Calculated properties

| crystal | space group | system | functional | remark | result |
|---|---|---|---|---|---|
| Hg₃PClI₂ | Pm | - | DFT-LDA | - | E_f -0.54 eV per atom |
| Ga2Al2PBi3 | Amm2 | - | r²SCAN | - | density of electronic states g(E) within roughly 0.2 eV on either side of the Fermi level 0.067 states/eV per atom |
| In₅NAs₃Sb | R3m | - | GGA-PBEsol | - | density of electronic states g(E) within roughly 0.2 eV on either side of the Fermi level 0.099 states/eV per atom; VRH shear modulus G 20.99 GPa; VRH-averaged elastic modulus E 56.07 GPa; elastic constant C11 82.65 GPa; elastic constant C12 44.04 GPa; elastic constant C13 37.56 GPa |
| Ca₄Ga₆O₁₃ | I4̄3m | - | GGA-PBEsol | - | cell volume per atom 15.7 Å³/atom |
| Ruddlesden-Popper Ba₂SnO₄ | - | sheared by +3% between the [001] and [100] axes | DFT-LDA | - | strain energy per atom 2.141 meV atom⁻¹; shearing stress 1.426 GPa |
| Ga₃AlBSb₅ | Imm2 | - | GGA-PBEsol | - | VRH shear modulus G 32.81 GPa; VRH-averaged elastic modulus E 82.97 GPa; Voigt-Reuss-Hill Poisson ratio ν_VRH 0.264; estimated Vickers hardness (empirical correlation) 4.954 GPa; longitudinal wave velocity of the polycrystalline aggregate 4.362 km/s; transverse wave speed cT in a polycrystalline solid 2.469 km/s |
| ZnO2 | Pa-3 | -1.5% biaxial strain in the (001) plane | GGA-PBEsol | without LO-TO splitting | highest phonon wavenumber at q = 0 (without LO–TO splitting) 877 1/cm |
| V₃N | P6₃22 | - | GGA-PBEsol | - | cell volume per atom 11.2 Å³/atom |
| MgYAl₄ | Immm | - | GGA-PBEsol | - | longitudinal wave velocity of the polycrystalline aggregate 6.568 km/s; transverse wave speed cT in a polycrystalline solid 4.006 km/s; ΘD (elastic) 489.7 K |
| La₂GaSe | R3̄m | - | r²SCAN | - | phonon-limited basal-plane resistivity at 300 K 74.00 μΩ·cm; ρph(300 K) along c 121.2 μΩ·cm; total EPC strength λ 0.523; electron mean free path at 300 K 3.445 nm |
| KNaTiF₆ | P312 | +3% (101̄0) biaxial strain, out-of-plane dimension fixed | GW (G0W0 from r2SCAN) | - | computed energy gap 9.90 eV |
| In₅SnSb₃Te | P1 | - | HSE | - | computed energy gap 0.23 eV |